{"compound": "TaN(001)/a-HfO2/TaN(001) stack", "system": "Ta atom (bonded to 1 O at 2.15 Å and 5 N at 2.17 to 2.26 Å; in the electrode's outer plane) in a stack", "method": "LAK ΔSCF on r2SCAN geometries", "remark": "atoms' shifts narrowly missed their lab check; one small model of the interface", "difference of the Ta 4f binding energy from that of gaseous TaF5 (the solid's counted from the Fermi level, and the gas's from the vacuum level) [eV]": -11.63, "core-level Ta 4f binding-energy shift (relative to the mean line inside the electrode) [eV]": 0.03}
{"compound": "monoclinic-phase HfO2(001) capacitor with TaC(001) electrodes", "system": "Ta atom (bonded to 1 O at 2.19 Å and 5 C at 2.20 to 2.30 Å; in the electrode's outer plane) in a stack", "method": "r2SCAN ΔSCF", "remark": "atoms' shifts narrowly missed their lab check; one small model of the interface", "difference of the Ta 4f binding energy from that of gaseous TaF5 (the solid's counted from the Fermi level, and the gas's from the vacuum level) [eV]": -11.82, "core-level Ta 4f binding-energy shift (relative to the mean line inside the electrode) [eV]": 0.16}
{"compound": "amorphous SiO2 between TaN(001) electrodes with 4.0 more O per nm²", "system": "Ta atom (bonded to 5 N at 2.15 to 2.29 Å and 2 Ta at 2.73 Å; in the electrode's outer plane) in a stack", "method": "r2SCAN ΔSCF", "remark": "atoms' shifts narrowly missed their lab check; one small model of the interface", "difference of the Ta 4f binding energy from that of gaseous TaF5 (the solid's counted from the Fermi level, and the gas's from the vacuum level) [eV]": -12.00, "core-level Ta 4f binding-energy shift (relative to the mean line inside the electrode) [eV]": -0.19}